Computed values

MoP (P-6m2, no. 187), WC-type crystal, [2-1-10] tensile test, cell otherwise free to relax by DFT-r2SCAN => frequency of the softest non-translational phonon mode in a small supercell under 12.5% tensile strain (negative values denote imaginary modes) 2.84 THz
Al (Fm-3m, no. 225), under uniaxial compression along [111], all other stress components relaxed by DFT-r2SCAN (remark: past the first instability in r2SCAN) => lowest normal-mode frequency of a small supercell at 14% compression strain (center-of-mass translations omitted, negative for an unstable mode) -0.94 THz
Si2Ti (Fddd, no. 70), C54, lattice parameters b < a < c, under purely uniaxial tensile stress in the [001] direction by DFT-r2SCAN => frequency of the softest non-translational phonon mode in a small supercell under 5% tensile strain (negative values denote imaginary modes) 3.74 THz, frequency of the softest non-translational phonon mode in a small supercell under 7.5% tensile strain (negative values denote imaginary modes) 3.21 THz
CoSi2 (Fm-3m), fluorite-type structure, in compression along [110], other stresses relaxed by DFT-r2SCAN => lowest normal-mode frequency of a small supercell at 4% compression strain (center-of-mass translations omitted, negative for an unstable mode) 2.41 THz
Ir (Fm-3m), under a constant hydrostatic pressure of 8 GPa, in tension along [100], other stresses relaxed, stress and strain counted from the hydrostatic state by DFT-r2SCAN (remark: past the first instability in r2SCAN) => frequency of the softest non-translational phonon mode in a small supercell under 12.5% tensile strain (negative values denote imaginary modes) -1.67 THz, frequency of the softest non-translational phonon mode in a small supercell under 20% tensile strain (negative values denote imaginary modes) -3.67 THz
HfN (Fm-3m, no. 225), tensile axis ∥ [100], all other σij = 0 by DFT-r2SCAN => frequency of the softest non-translational phonon mode in a small supercell under 5% tensile strain (negative values denote imaginary modes) 2.19 THz, frequency of the softest non-translational phonon mode in a small supercell under 7.5% tensile strain (negative values denote imaginary modes) 1.42 THz
Ga2O3 (C2/m, no. 12), isostructural with β-Ga2O3, cell edges b < c < a, β = 104°, stretched by the same strain in all directions within (100), free to relax perpendicular to that plane by DFT-r2SCAN (remark: past the first instability in r2SCAN) => minimum phonon frequency over q-points commensurate with a small supercell at a biaxial strain of 8% (excluding acoustic modes at Γ, imaginary given as negative) 1.03 THz
Si (Fd-3m), in shear on (001) along [100], other stresses relaxed by DFT-r2SCAN => lowest vibrational frequency of a small supercell strained 14% in shear (rigid translations removed, imaginary shown as negative) 4.18 THz, lowest vibrational frequency of a small supercell strained 21% in shear (rigid translations removed, imaginary shown as negative) 3.92 THz
C (Fd-3m), in uniaxial strain normal to (100), lateral lattice held by DFT-r2SCAN => frequency of the softest non-translational phonon mode in a small supercell under 21% tensile strain (negative values denote imaginary modes) 15.44 THz, frequency of the softest non-translational phonon mode in a small supercell under 30% tensile strain (negative values denote imaginary modes) 8.43 THz
RuSi (Pm-3m), in tension along [111], other stresses relaxed by DFT-r2SCAN => frequency of the softest non-translational phonon mode in a small supercell under 5% tensile strain (negative values denote imaginary modes) 2.92 THz, frequency of the softest non-translational phonon mode in a small supercell under 7.5% tensile strain (negative values denote imaginary modes) 0.76 THz
Cu (Fm-3m, no. 225), tensile axis ∥ [100], all other σij = 0 by DFT-r2SCAN => frequency of the softest non-translational phonon mode in a small supercell under 5% tensile strain (negative values denote imaginary modes) 2.92 THz, frequency of the softest non-translational phonon mode in a small supercell under 7.5% tensile strain (negative values denote imaginary modes) 2.55 THz
MgO (Fm-3m), in tension along [100], other stresses relaxed by DFT-r2SCAN => frequency of the softest non-translational phonon mode in a small supercell under 10% tensile strain (negative values denote imaginary modes) -0.91 THz
GaN (P63mc, no. 186), B4 structure, uniaxial strain εzz with z ⊥ (11-20), εxx = εyy = 0 by DFT-r2SCAN => frequency of the softest non-translational phonon mode in a small supercell under 21% tensile strain (negative values denote imaginary modes) 2.30 THz
Al2O3 (R-3c, no. 167), corundum-type, under pure shear stress along [2-1-10] on (0001) by DFT-r2SCAN => lowest vibrational frequency of a small supercell strained 17.5% in shear (rigid translations removed, imaginary shown as negative) 3.98 THz
AlN (P63mc, no. 186), WZ, isotropic in-plane tensile strain in (0001), out-of-plane σzz = 0 by DFT-r2SCAN => minimum phonon frequency over q-points commensurate with a small supercell at a biaxial strain of 7% (excluding acoustic modes at Γ, imaginary given as negative) 6.11 THz
Ge (Fd-3m, no. 227), tensile axis [100], superimposed isotropic tension held at 2 GPa, remaining stresses relaxed, with the hydrostatically expanded crystal as the stress and strain reference by DFT-r2SCAN => frequency of the softest non-translational phonon mode in a small supercell under 25% tensile strain (negative values denote imaginary modes) 1.71 THz
OZn (P63mc, no. 186), wurtzite phase, under pure shear stress on the (0001) plane in the [2-1-10] direction by DFT-r2SCAN => lowest vibrational frequency of a small supercell strained 24.5% in shear (rigid translations removed, imaginary shown as negative) 1.55 THz
NTi (Fm-3m, no. 225), relaxed (110)[1-10] shear, constant hydrostatic P = 4 GPa, stress and strain measured from the pressurized state by DFT-r2SCAN (remark: past the first instability in r2SCAN) => lowest vibrational frequency of a small supercell strained 14% in shear (rigid translations removed, imaginary shown as negative) -1.56 THz, lowest vibrational frequency of a small supercell strained 17.5% in shear (rigid translations removed, imaginary shown as negative) -6.65 THz
TaN (P-6m2), WC-type structure, in compression along [2-1-10], other stresses relaxed by DFT-r2SCAN (remark: past the first instability in r2SCAN) => lowest normal-mode frequency of a small supercell at 22% compression strain (center-of-mass translations omitted, negative for an unstable mode) 2.86 THz, lowest normal-mode frequency of a small supercell at 22.8% compression strain (center-of-mass translations omitted, negative for an unstable mode) 2.13 THz
Rh (Fm-3m), in shear on (001) along [100], other stresses relaxed by DFT-r2SCAN => lowest vibrational frequency of a small supercell strained 12.2% in shear (rigid translations removed, imaginary shown as negative) 1.31 THz
InP (F-43m, no. 216), relaxed shear on the (111) plane in the [11-2] direction at a fixed hydrostatic pressure of −2 GPa, stress and strain measured from equilibrium at that pressure by DFT-r2SCAN => lowest vibrational frequency of a small supercell strained 35% in shear (rigid translations removed, imaginary shown as negative) 1.17 THz
LiNbO3 (R3c, no. 161), LiNbO3-type crystal, [10-11] tensile test, cell otherwise free to relax by DFT-r2SCAN (remark: past the first instability in r2SCAN) => frequency of the softest non-translational phonon mode in a small supercell under 9.4% tensile strain (negative values denote imaginary modes) 2.56 THz
Mo (Im-3m), under a constant hydrostatic tension of 2 GPa, in tension along [100], other stresses relaxed, stress and strain counted from the hydrostatic state by DFT-r2SCAN => frequency of the softest non-translational phonon mode in a small supercell under 12.5% tensile strain (negative values denote imaginary modes) 1.10 THz
AlNi (Pm-3m, no. 221), under (123)[-1-11] shear, all other stress components relaxed by DFT-r2SCAN => lowest vibrational frequency of a small supercell strained 35% in shear (rigid translations removed, imaginary shown as negative) 2.66 THz